DFT results

crystal & symmetry & functional & remark & lowest optical phonon at the zone centre (negative if imaginary) [cm⁻¹] \\
\hline
Pt2Pd3Cu & P4/mmm & DFT-PBEsol & - & 63.87 \\
La5PtZn4 & P4/mmm & DFT-PBEsol & - & 28.10 \\
Na2CrO4 & I-42m & DFT-PBEsol & - & 86.60 \\
HfAsP & P4/nmm & SevenNet-l3i5 (machine-learned potential) & - & -122.9 \\
Sc4FeBi & C2/c & SevenNet-l3i5 (machine-learned potential) & - & 48.75 \\
CaTi2Ga4 & I4/mmm & DFT-PBEsol & - & 113.0 \\
Sc5SnTe5 & C2/m & DFT-PBEsol & - & 55.53 \\
Y3MnAl3Ge2 & P-62m & PET-OMat-S (machine-learned potential) & not the ground state & 116.6 \\
TiCoSi & P21/m & DFT-PBEsol & - & 102.0 \\
TiFe3Al2 & P4/mmm & EAM (force field) & - & 114.9 \\
ZrTa2Si2 & P4/mbm & MACE-MPA-0 (machine-learned potential) & - & 79.68 \\
Ti4Pd4Au3 & I4/mmm & EAM (force field) & doubtful: it relaxed to a cell whose proportions differ from the given one's by over 8% & 44.70 \\